(101) surface of α-cristobalite SiO2 with 4.9 Q³ silanols/nm², gain peak (mostly the antisymmetric C-H stretch of CH2 bonded to two C) in the infrared difference spectrum (after less before, reacting groups only, field normal to the surface, 20 cm-1 line width) of the step O-H* + SiMe3(NC4H8) → O-SiMe2(NC4H8)* + CH4, simulation cell of 1.6 nm²
functional: r2SCAN+rVV10
remark: such values missed their lab check in r2SCAN+rVV10; the product may have lower forms
harmonic vibrational wavenumber ν̃: 3108 1/cm